* cubic CaMnO₃, pressurized to 7.5 GPa: LDA+U maximum site-projected spin moment 2.834 μB; vs lab value: CaMnO3 (perovskite, Pnma) at ambient pressure: ordered moment = 2.6 μB (for Mn, neutron diffraction)
* SnNb₂CGe₂ (space group I4̄m2): r2SCAN meta-GGA (remark: doubtful) DOS near EF (about ±0.2 eV) 0.425 states/eV per atom
* Hg₃Bi₂S₂Cl₈ (space group C2/m): r2SCAN+rVV10 heat of formation -0.93 eV/atom
* ScAsO4 (space group I-4): revPBE+D3(BJ)-ATM (remark: doubtful) reciprocal of the direction-averaged inverse hole effective mass 4.842 mₑ
* SnHfS₄ (space group P3m1), constrained to the SnPtS₄ lattice: rVV10 theoretical lowest direct bandgap 1.415 eV
* ScAlNb₂O₈ (space group C222): r2SCAN meta-GGA heat of formation -3.20 eV/atom
* Pt3TeSSe4 (space group Cm): GGA-PBE (remark: doubtful: it includes the strain energy of another functional's geometry) heat of formation -0.33 eV/atom
* TaNb₃Te₈ (space group P3m1): PBE+rVV10L DOS near EF (about ±0.4 eV) 0.708 states/eV per atom
* Ge5C7 (space group Cm), -2.25% biaxial strain in the (010) plane, other dimensions held: DFT-LDA DOS near EF (about ±0.4 eV) 0.137 states/eV per atom
* Ti₃Cu₂Ag (space group Pmmn): AM05 (remark: doubtful: it includes the strain energy of another functional's geometry) heat of formation -0.10 eV/atom
* Au3CuSn4 (space group P-3m1): GGA-PBEsol DOS near EF (about ±0.2 eV) 0.349 states/eV per atom
* WTiO₄ (space group P2₁/c), -2% [100] uniaxial strain: GGA-PBEsol DOS near EF (about ±0.4 eV) 0.551 states/eV per atom
* Al₆N₅P (space group Cm): SevenNet-0 (machine-learned potential) lowest zone-centre optic mode frequency (negative when imaginary) 129.4 cm⁻¹
* InGaS₂ (space group P6₃mc): PET-OMat-S+D3(BJ) (machine-learned potential) isotropic shear modulus μ (Hill approximation) 16.31 GPa, isotropic Young's modulus in the Voigt–Reuss–Hill (VRH) scheme 41.80 GPa, C11 81.09 GPa, C12 26.79 GPa, C13 12.29 GPa, C33 42.16 GPa
* WZ GaAs: DFT-LDA isotropic shear modulus μ (Hill approximation) 45.39 GPa, isotropic Young's modulus in the Voigt–Reuss–Hill (VRH) scheme 112.9 GPa, C11 140.2 GPa, C12 47.32 GPa, C13 30.72 GPa; vs lab value: GaAs (F-43m): shear modulus = 48.7 GPa; GaAs (zincblende, F-43m): Young's modulus = 120 GPa
* ScIn₃N₄ (space group P3m1): PET-MAD-S 1.6 (machine-learned potential) volume 15.3 Å³ per atom